Calculated properties

rev-vdW-DF2//r2SCAN+rVV10 run on amorphous SiO2 with 4.1 OH per nm², reaction Ru(PhEt)(Et-chd) → Ru(PhEt)* + Et-chd (Ru(PhEt)(Et-chd) = (1-ethyl-1,4-cyclohexadiene)(ethylbenzene)ruthenium) at a full inhibitor layer of butylphosphonic acid (bound by BuPO3H2 + OH* → PC4H10O3* + H2O; 3.4 per nm²), 1.45 nm² cell (remark: not checked against measurements; from a constrained structure, not a true saddle; one patch of a glass that a learned potential made; the constraint may raise the top; the slab has a lower form; the true top may be higher) finished: ΔE_TS (vs. separated reactants) = 3.88 eV, E_a from the adsorbed state = 4.75 eV, E_TS(inhibited) − E_TS(uninhibited), each at its best site = 3.47 eV